Simulation summary

[PBE0-D3(BJ)//ωB97X-D3(BJ)] reactant complex of the gas-phase abstraction Cu(acac)2 + Cl → Cu(CH3C(O)CHC(CH2)O)(acac) + HCl, triplet; acac: acetylacetonate (remark: not checked against measurements): enthalpy change from the free reactants at 298 K = -93.9 kJ mol⁻¹